Simulation summary

ZnGeN2 (space group P3m1, trigonal); revPBE; structural energy difference relative to the Ima2 form: -214.7 meV atom⁻¹
TaSbO5 (space group I4mm), at 2 GPa; PET-MAD-S 1.6 (machine-learned potential); volume per atom: 18.0 Å3/atom
GeCO4 (space group Cc, monoclinic); SevenNet-l3i5 (machine-learned potential); incompressibility: 45 GPa
MgTiO3 (space group Pm-3m); PBE+U (remark: doubtful); hole effective mass (harmonic mean over directions): 1.424 mₑ
SiGe3 (space group P-6m2, hexagonal), +2% strain applied along the [1-100] axis; LDA (remark: without LO-TO splitting); highest phonon wavenumber at q = 0 (without LO–TO splitting): 461 cm-1
ZnRuP2 (space group R3m); PET-OMat-S (machine-learned potential) (remark: without LO-TO splitting); highest phonon wavenumber at q = 0 (without LO–TO splitting): 398 cm-1
HfCoNiSi2 (space group F222, orthorhombic), ordered, space group I-4m2; PBEsol; theoretical energy band gap: 0.00 eV
Sc2GaIn3N6 (space group Cm, monoclinic); PBEsol; CBM effective mass: 0.18 mₑ
SrCd (space group Pm-3m); r²SCAN (remark: without LO-TO splitting); highest phonon wavenumber at q = 0 (without LO–TO splitting): 103 cm-1
MnPbF6 (space group P4/mmm, tetragonal); PBE (remark: doubtful: it includes the strain energy of another functional's geometry); heat of formation: -2.14 eV per atom
HfNbC2 (space group R-3m, rhombohedral); MACE-MPA-0 (machine-learned potential); volume per atom: 11.9 Å3/atom
Sc2InN3 (space group P-3m1, trigonal); PBEsol; CBM effective mass: 0.34 mₑ
GeSi3O8 (space group P2/m, monoclinic), +2% biaxial strain parallel to (001); HSE06@PBE; theoretical energy band gap: 5.11 eV
HfZrO4 (space group Pc, monoclinic); PBEsol (remark: doubtful); hole effective mass (harmonic mean over directions): 2.485 mₑ
TmNiP (space group F-43m, cubic); r²SCAN; volume per atom: 17.0 Å3/atom
MnNi (space group R-3m, rhombohedral); PET-OMat-S (machine-learned potential); heat of formation: 0.06 eV per atom